formula	case	functional	remark	¹⁷O NMR quadrupolar coupling parameter C_Q [MHz]
amorphous InGaZnO4 quenched at 270 K/ps	O atom (bonded to 1 In and 2 Ga; to 1 In, 2 Ga and 1 Zn without the defect; 2.82 Å from the defect) at an O vacancy holding two H (charge 0; as two H on metals; the missing O was bonded to 1 In, 1 Ga and 2 Zn; nearest metals Ga at 1.9 Å, Zn at 2.1 Å, Zn at 3.1 Å, In at 3.3 Å and In at 3.4 Å)	LAK on r2SCAN geometries	such values missed their lab check; a learned potential made the glass; includes a lasting rearrangement of the glass	3.86